Calculated properties

Q: What does r²SCAN+rVV10 on rev-vdW-DF2 geometries give for an ordered monolayer of the thiol C8H18S (R-SH → RS* + ½ H2, R = octyl) on clean Co(0001) single-crystal surface (areal density 5.44 nm⁻², 2-molecule supercell) (remark: not checked against measurements; uncertain by about 0.2 μB)?
A: The FM slab spin moment difference, coated minus uncoated is 0.0 μB per molecule.